First-principles data

- polar orthorhombic hafnium(IV) oxide in Pca2_1, orthorhombic, complex of a Sr-on-Hf substitution and a F-on-O substitution, charge 0, spin 1/2, on the O site with 3 Hf at a mean 2.10 Å, about C1 symmetry, nucleus: O with 1 O at 2.07 Å and 4 Hf at 2.17 to 2.33 Å, 2.07 Å from the atom with the most spin: r2SCAN on HSE06 geometries (remark: this charge is never the stable one; the electron may be partly the host's own) ¹⁷O nuclear quadrupole coupling e²Qq/h -5.34 MHz, atomic spin population (Voronoi partitioning) 0.353 electrons
- sapphire (aluminum(III) oxide), complex of a Zn-on-Al substitution and a C-on-Al substitution, charge -1, spin 1/2, about C1 symmetry, nucleus: O with 1 C at 1.40 Å and 3 Al at 1.97 to 2.12 Å, 1.4 Å from the atom with the most spin: r2SCAN on HSE06 geometries ¹⁷O nuclear quadrupole coupling e²Qq/h -8.64 MHz, atomic spin population (Voronoi partitioning) 0.059 electrons
- baddeleyite (zirconium(IV) oxide), complex of H in an interstitial position and a Sc-on-Zr substitution, charge -1, spin 1/2, about C1 symmetry, nucleus: O with 4 Zr at 2.16 to 2.28 Å, 3.98 Å from the atom with the most spin: HSE06 (remark: this charge is never the stable one; the sign means little, as η is near 1) ¹⁷O nuclear quadrupole coupling e²Qq/h -0.57 MHz, EFG asymmetry parameter η 0.92
- rutile titanium(IV) oxide in P4_2/mnm, tetragonal, Cr-on-Ti substitution, charge +1, spin 1/2, about C1 symmetry, nucleus: O with 1 Cr at 1.91 Å and 2 Ti at 1.96 to 1.99 Å, 1.91 Å from the atom with the most spin: r2SCAN on HSE06 geometries ¹⁷O nuclear quadrupole coupling e²Qq/h -2.86 MHz, atomic spin population (Voronoi partitioning) 0.001 electrons
- ordered Hf0.5Zr0.5O2 in Pc, monoclinic, complex of a W-on-Hf substitution and a N-on-O substitution, polar orthorhombic phase, Hf and Zr in alternate (001) planes, charge 0, spin 1/2, on the O site with 2 Hf and 1 Zr at a mean 2.11 Å, about C1 symmetry, nucleus: O with 1 W at 2.01 Å, 1 Hf at 2.05 Å and 1 Zr at 2.19 Å, 2.01 Å from the atom with the most spin: r2SCAN on HSE06 geometries (remark: the sign means little, as η is near 1) ¹⁷O nuclear quadrupole coupling e²Qq/h -2.38 MHz
- HfSiO4 in I41/amd, Ti on Hf's site next to interstitial H, charge 0, spin 1/2, about C1 symmetry, nucleus: O with 1 Si at 1.61 Å, 1 Ti at 2.09 Å and 1 Hf at 2.21 Å, 2.09 Å from the atom with the most spin: r2SCAN on HSE06 geometries ¹⁷O nuclear quadrupole coupling e²Qq/h 2.83 MHz, atomic spin population (Voronoi partitioning) 0.022 electrons
- beta-gallium sesquioxide in C2/m, monoclinic, complex of a Zn-on-Ga substitution and a N-on-O substitution, charge +3, spin 1/2, on the Ga site with 4 O at a mean 1.84 Å and the O site with 3 Ga at a mean 1.91 Å, about Cs symmetry, nucleus: O with 1 N at 1.36 Å and 2 Ga at 1.97 to 2.25 Å, 1.36 Å from the atom with the most spin, mean of 2 alike: r2SCAN on HSE06 geometries ¹⁷O nuclear quadrupole coupling e²Qq/h -11.5 MHz, atomic spin population (Voronoi partitioning) 0.116 electrons
- B1 magnesium monoxide, complex of a missing O atom and a B-on-Mg substitution, charge +2, spin 1/2, about Cs symmetry, nucleus: O with 6 Mg at 2.08 to 2.13 Å, 2.08 Å from the atom with the most spin, mean of 2 alike: r2SCAN on HSE06 geometries ¹⁷O nuclear quadrupole coupling e²Qq/h -0.50 MHz, atomic spin population (Voronoi partitioning) 0.024 electrons